{"compound": "Bi4Te5S", "space_group": "Cm", "system": "holes", "method": "r2SCAN + SOC", "remark": "The undoped crystal's own electrons and holes change the coefficient by 10 μV/K or more up to 10¹⁹ per cm³ at 300 K, up to 10²⁰ at 600 K and up to 10²⁰ at 900 K, and the second set's often at heavier doping and lower temperature too. Those values, of which some even have their sign reversed, hang on the gap, and on giving electrons and holes the same relaxation time. r2SCAN usually makes a gap too narrow. HSE06 gives these bands a gap of 0.04 eV", "Seebeck coefficient at 600 K (doping 1e+18 per cm³) [μV/K]": -1, "Seebeck coefficient at 600 K (doping 1e+19 per cm³) [μV/K]": 43, "Seebeck coefficient at 600 K (doping 1e+20 per cm³) [μV/K]": 171, "Seebeck coefficient at 600 K (doping 1e+21 per cm³) [μV/K]": 62}
{"compound": "karrooite (MgTi₂O₅)", "space_group": "Cmcm", "system": "holes", "method": "r2SCAN + SOC", "Seebeck coefficient at 600 K (doping 1e+18 per cm³) [μV/K]": 825, "Seebeck coefficient at 600 K (doping 1e+19 per cm³) [μV/K]": 627, "Seebeck coefficient at 600 K (doping 1e+20 per cm³) [μV/K]": 430, "Seebeck coefficient at 600 K (doping 1e+21 per cm³) [μV/K]": 238}
{"compound": "BaLaAuTe₂Se", "space_group": "Cmcm", "system": "holes", "method": "HSE06 + SOC", "Seebeck coefficient at 600 K (doping 1e+18 per cm³) [μV/K]": 513, "Seebeck coefficient at 600 K (doping 1e+19 per cm³) [μV/K]": 320, "Seebeck coefficient at 600 K (doping 1e+20 per cm³) [μV/K]": 161, "Seebeck coefficient at 600 K (doping 1e+21 per cm³) [μV/K]": 58}
{"compound": "Ca₂TiO₄", "space_group": "Fddd", "system": "holes", "method": "HSE06 + SOC", "Seebeck coefficient at 600 K (doping 1e+18 per cm³) [μV/K]": 789, "Seebeck coefficient at 600 K (doping 1e+19 per cm³) [μV/K]": 591, "Seebeck coefficient at 600 K (doping 1e+20 per cm³) [μV/K]": 393, "Seebeck coefficient at 600 K (doping 1e+21 per cm³) [μV/K]": 196}
{"compound": "WSe₂", "space_group": "P6̄m2", "system": "holes", "method": "HSE06 + SOC", "Seebeck coefficient at 600 K (doping 1e+18 per cm³) [μV/K]": 608, "Seebeck coefficient at 600 K (doping 1e+19 per cm³) [μV/K]": 410, "Seebeck coefficient at 600 K (doping 1e+20 per cm³) [μV/K]": 217, "Seebeck coefficient at 600 K (doping 1e+21 per cm³) [μV/K]": 64}
{"compound": "TiS2", "space_group": "P63mc", "system": "electrons", "method": "HSE06 + SOC", "Seebeck coefficient at 600 K (doping 1e+18 per cm³) [μV/K]": -601, "Seebeck coefficient at 600 K (doping 1e+19 per cm³) [μV/K]": -552, "Seebeck coefficient at 600 K (doping 1e+20 per cm³) [μV/K]": -356, "Seebeck coefficient at 600 K (doping 1e+21 per cm³) [μV/K]": -160}
{"compound": "K₂PtH₄", "space_group": "P4₂/mnm", "system": "holes", "method": "r2SCAN + SOC", "remark": "The holes are so heavy that they may hop rather than move in bands, which the calculation assumes", "Seebeck coefficient at 600 K (doping 1e+18 per cm³) [μV/K]": 856, "Seebeck coefficient at 600 K (doping 1e+19 per cm³) [μV/K]": 658, "Seebeck coefficient at 600 K (doping 1e+20 per cm³) [μV/K]": 459, "Seebeck coefficient at 600 K (doping 1e+21 per cm³) [μV/K]": 257}
{"compound": "CuHg2AlTe4", "space_group": "Pmn21", "system": "holes", "method": "r2SCAN + SOC", "remark": "The undoped crystal's own electrons and holes change the coefficient by 10 μV/K or more up to 10¹⁸ per cm³ at 600 K and up to 10¹⁹ at 900 K, and the second set's often at heavier doping and lower temperature too. Those values, of which some even have their sign reversed, hang on the gap, and on giving electrons and holes the same relaxation time. r2SCAN usually makes a gap too narrow. HSE06 gives these bands a gap of 0.80 eV", "Seebeck coefficient at 600 K (doping 1e+18 per cm³) [μV/K]": 289, "Seebeck coefficient at 600 K (doping 1e+19 per cm³) [μV/K]": 343, "Seebeck coefficient at 600 K (doping 1e+20 per cm³) [μV/K]": 179, "Seebeck coefficient at 600 K (doping 1e+21 per cm³) [μV/K]": 53}